HfZrC2 (R-3m), (10-10) surface, 3.8 Å film / r2SCAN / surface energy 2.90 J/m²